First-principles data

[r²SCAN+rVV10] monoclinic MoPt2S6 (space group C2/m, No. 12): formation energy = -0.5 eV/atom
[r2SCAN] LuS2 (space group C2/m): formation energy = -1.9 eV/atom
[SOGGA11] Ta3MgN (space group Cmcm) (remark: doubtful: it includes the strain energy of another functional's geometry): formation energy = -0.4 eV/atom
[LDA] monoclinic Al2ZnSnN4 (space group Pm, No. 6), lattice parameters set to Sc2ZnSnN4 values: harmonic average of the effective mass of holes over crystal directions = 0.515 mₑ
[PBEsol] trigonal ordered Cd0.75Zn0.25S0.5Te0.5 (space group P3m1, No. 156) (remark: without LO-TO splitting): highest-frequency Γ mode without LO–TO splitting = 305 cm⁻¹
[r²SCAN+rVV10] triclinic C18H8B2N4O4 (space group P-1, No. 2), at a pressure of 1 GPa: computed minimum direct band gap = 0.879 eV
[EV93] β-magnesium orthosilicate, at a pressure of 20 GPa: E_onset (α = 10 μm⁻¹) = 7.663 eV, reflectance at 589 nm = 6.500 %, refractive index at a wavelength of 589 nm = 1.684, extinction coefficient at 589 nm = 0.000, refractive index at a wavelength of 193 nm = 1.895, extinction coefficient at 193 nm = 0.032 [experimental value: Mg2SiO4 (β, Imma) at ambient pressure: refractive index 1.702 (polycrystal, at 589 nm, mean index, very fine-grained pseudo-isotropic sample)]
[PBEsol] hexagonal yttrium bromide (space group P63/m, No. 176) (remark: doubtful: the cell is unstable against strain in DFT): elastic modulus C11 = 0.14 GPa, elastic modulus C12 = 22.16 GPa, elastic modulus C13 = 26.59 GPa, elastic modulus C33 = 76.53 GPa, elastic modulus C44 = 25.26 GPa
[PBEsol] trigonal LiGaPb2O6 (space group P-31m, No. 162): cell volume per atom = 12 Å3/atom
[PBEsol] hexagonal Nb2Co3Ge (space group P63/mmc, No. 194): cell volume per atom = 13 Å3/atom
[rMS-RPBEl] tetragonal Mo5Ni4 (space group I4/mmm, No. 139), +2% [110] uniaxial strain: computed bandgap energy = 0.0 eV
[HSEsol] tetragonal silver bismuth sulfide (space group P4mm, No. 99): computed minimum direct band gap = 0.433 eV